Simulation summary

1. Ti2MoB2 in Cmmm: r2SCAN E_f -0.68 eV/atom
2. ReTi2 in P-3m1: PBE E_f -0.30 eV/atom